DFT results

Within DFT-HSE06, the PdTeSe (0 1 0) surface [P21/m, No. 11] (11.7 Å film) (remark: doubtful: it includes the strain energy of another functional's geometry) is found to have an E_surf of 0.65 J m⁻².

Within r2SCAN+rVV10, a 2D form of SnGeO3 [P21/c, No. 14] (1 layer) is found to have an ionization potential of 6.14 eV.